First-principles data

vitreous SiO₂, one CO molecule, at rest in the deepest energy well of a single cell, centered 3.26 Å from the closest atom of the undisturbed matrix, with a closest contact of 3.16 Å between C and O / r²SCAN+rVV10 (remark: a learned potential made the glass) / ω_harm of the guest (highest mode, fixed host): 2190 1/cm / rigid-host harmonic frequency ω of guest mode 2 (in descending order of frequency): 130 1/cm / rigid-host harmonic frequency ω of guest mode 3 (in descending order of frequency): 80 1/cm / 4th highest harmonic frequency of the guest (host atoms fixed): 70 1/cm / 5th highest harmonic frequency of the guest (host atoms fixed): 40 1/cm / 6th highest harmonic frequency of the guest (host atoms fixed): 30 1/cm